## orthorhombic VLi<sub>2</sub>S<sub>2</sub> (Fmm2, #42)
PBEsol results
formation energy: -0.91 eV per atom

## tetragonal NiPtCoFe (P4/mmm, #123)
PBE results
lattice constant a: 3.768 Å
lattice constant c: 7.020 Å
density: 12.28 g/cm³
mean distance to the nearest neighbour: 2.519 Å
mean distance from Fe to its 12 nearest neighbours: 2.607 Å

## tungsten disulphide, nanosheet, 2L, θ = 180°, S atop S
PW91 results
ionization potential: 5.54 eV

## cubic barium chloride (Fm-3m, #225)
PBE results
formation energy: -2.62 eV per atom
measured: BaCl2 (Pnma): formation enthalpy -855 kJ/mol (298 K)

## rhombohedral YLaCF (R-3m, #166), (2+2) SL
PBEsol results
density of states within about 0.4 eV of the Fermi level: 0.328 states/eV per atom

## iridium dioxide, nanosheet
r2SCAN+rVV10 results
density of states within about 0.2 eV of the Fermi level: 0.841 states/eV per atom

## tetragonal Zr<sub>2</sub>SiGeO<sub>8</sub> (I-4, #82)
PBEsol results
lattice constant a: 4.805 Å
lattice constant c: 10.50 Å
density: 5.631 g/cm³
mean distance to the nearest neighbour: 1.790 Å
mean distance from Zr to its 8 nearest neighbours: 2.200 Å

## Cr2S2Se, sheet, two layers, parallel, S over a deeper S
PBE+D3(BJ) results
net magnetic moment: 0.89 μB per atom

## hexagonal molybdenum mononitride (P6<sub>3</sub>/mmc, #194)
PBE results
remark: doubtful: it includes the strain energy of another functional's geometry
formation energy: -0.41 eV per atom
measured: MoN (phase not stated): formation enthalpy -17 kcal/mol

## cubic InMn<sub>3</sub>C (Pm-3m, #221)
PET-OMat-S (machine-learned potential) results
formation energy: -0.05 eV per atom

## monoclinic SnMg<sub>2</sub>GeO<sub>6</sub> (Cm, #8), (1+1) SL
PBEsol results
remark: doubtful
hole mass (harmonic mean over directions): 4.375 m_e

## SnSSe, nanosheet, 2L, θ = 180°, Se atop Se
PBEsol+D3 results
binding energy of the two layers: 0.349 J/m²

## hexagonal ordered Hg<sub>0.5</sub>Mg<sub>0.5</sub>Se (P6<sub>3</sub>mc, #186)
r2SCAN results
volume: 27.9 Å³ per atom

## tetragonal NaLi<sub>2</sub>Si (I4/mmm, #139)
PBE+D3 results
remark: doubtful: it includes the strain energy of another functional's geometry
formation energy: -0.10 eV per atom

## SnSiGe2 (P-4m2)
GFN1-xTB (tight binding) results
volume: 25.2 Å³ per atom

## TiNiSi (F-43m)
PET-OMat-S (machine-learned potential) results
shear modulus (Hill average): 90.04 GPa
Young's modulus (Hill average): 222.2 GPa
elastic constant C11: 256.4 GPa
elastic constant C12: 80.35 GPa
elastic constant C44: 91.41 GPa
Poisson's ratio (Hill average): 0.234

## tetragonal Hf<sub>2</sub>SiGeO<sub>8</sub> (I-4, #82)
SevenNet-l3i5 (machine-learned potential) results
formation energy: -2.85 eV per atom

## orthorhombic MoGeSi (Cmcm, #63)
PBE results
density of states within about 0.4 eV of the Fermi level: 0.169 states/eV per atom

## monoclinic Pb<sub>2</sub>Sn<sub>2</sub>S<sub>2</sub>SeTe (Pm, #6), (4+4) SL
PBE results
remark: doubtful: it includes the strain energy of another functional's geometry
formation energy: -0.38 eV per atom

## rocksalt hafnium mononitride (Fm-3m, #225)
PBEsol results
density of states within about 0.4 eV of the Fermi level: 0.287 states/eV per atom

## gallium(II) selenide, nanosheet, bilayer, parallel stacking, Se over Se
PBE+D3(BJ) results
ionization potential: 5.60 eV

## 2H-aluminium phosphide
PW91 results
computed band gap: 1.97 eV
measured: AlP (cubic, F-43m): band gap 2.42 eV

## anatase-type zirconium dioxide
PBEsol results
computed band gap: 3.84 eV
measured: ZrO2 (phase not stated): band gap 5.8 eV

## monoclinic SnGeSeS (Cm, #8), (2+2) SL
PBEsol results
highest zone-centre vibration of the computed cell: 227.8 cm⁻¹

## PbGeSn2S2Se2 (P4/mmm), 1 + 1 superlattice
PET-OMat-S (machine-learned potential) results
elastic constant C44: 13.40 GPa
Poisson's ratio (Hill average): 0.295
longitudinal speed of sound in a polycrystal: 3.808 km/s
transverse speed of sound in a polycrystal: 2.053 km/s
elastic Debye temperature: 230.7 K

## TiTaN (Cmmm)
PET-OMat-S (machine-learned potential) results
volume: 13.0 Å³ per atom

## tin(IV) sulfide, nanosheet
PBE+D3(BJ) results
formation energy: -0.48 eV per atom

## hexagonal KGeSb (P6<sub>3</sub>mc, #186)
LDA results
formation energy: -0.27 eV per atom

## GaAlIn₂As₂P₂ (Pmm2, orthorhombic), superlattice with 1/1 periodicity
SevenNet-0 (machine-learned potential) results
volume: 24.8 Å³ per atom

## NaLiTe (P4/nmm)
LDA results
remark: doubtful
mean electron effective mass: 0.20 electron masses

## monoclinic ZnMgSi<sub>2</sub>O<sub>6</sub> (P2/m, #10), (2+2) SL
HSE06@PBE results
computed band gap: 4.94 eV

## molybdenum disulphide, nanosheet, 180°-twisted bilayer, S-on-Mo stacking
HSEsol results
ionization potential: 5.89 eV